Simulation summary

Compound & Space group & System & Functional & Remark & Result \\
\hline
Sr2BN2F & Pnma & S substituting for N (6-fold site), 1 in 16 & DFT (PBEsol) & doubtful & computed widest band gap in the vicinity of the Fermi level 1.550 eV \\
Br$_{5}$Cs$_{2}$Tl$_{3}$ & C2/m, No. 12 & - & HSE06 hybrid DFT & - & computed widest band gap in the vicinity of the Fermi level 3.761 eV; computed HOMO-LUMO energy gap ΔE$_{HL}$ 3.761 eV \\